gas-phase abstraction MoH2(EtCp)2 + CH3 → MoH2(cyclo[C(CH2CH2)CHCHCHCH])(EtCp) + CH4 by ωB97M-V//ωB97X-D3(BJ) (remark: this method missed its lab check on activation energies) => doublet TS enthalpy relative to isolated reactants (T = 298 K) 56.2 kJ mol⁻¹
gas-phase oxygen transfer TaHCp2 + N2O → TaH(O)Cp2 + N2 by r²SCAN-D4//ωB97X-D3(BJ) (remark: the same calculation in ωB97M-V missed its lab check on activation energies; strong spin-orbit coupling is left out; a far lower saddle may exist) => 298 K activation enthalpy for the singlet channel measured from the separated-reactant asymptote -15.1 kJ mol⁻¹
gas-phase reaction RhO2 → Rh + O2 by CCSD(T)//PBE0-D3(BJ) (remark: the same calculation in ωB97M-V missed its lab check on main-group barriers; the saddle lies below the separated products; a large T1 diagnostic; the program warned about an electronic state) => Eyring activation enthalpy at 298 K (single step) 329.5 kJ mol⁻¹
gas-phase ligand-exchange reaction SiH2ClCH3 + BH3 → SiH3Cl + BH2CH3 by PBE0-D3(BJ)//ωB97X-D3(BJ) (remark: not checked against measurements) => 298 K activation enthalpy for the singlet channel measured from the separated-reactant asymptote 30.6 kJ mol⁻¹